{"compound": "In2Cu3LuO6", "space_group": "C2/m", "system": "temperature: 300, grain: 50, mass of: Lu, mass: 114.8", "method": "Boltzmann equation in the hybrid HSE06, with Lu's mass set to 114.8", "κl,avg (grain size 50 nm, T = 300 K, BTE/HSE06, mass of one species changed) [W/mK]": 7.56}
{"compound": "Cu2CeSrO4", "space_group": "C2/m", "system": "temperature: 300, grain: 50, mass of: Sr, mass: 140.0", "method": "Boltzmann equation in the hybrid HSE06, with Sr's mass set to 140", "κl,avg (grain size 50 nm, T = 300 K, BTE/HSE06, mass of one species changed) [W/mK]": 3.96}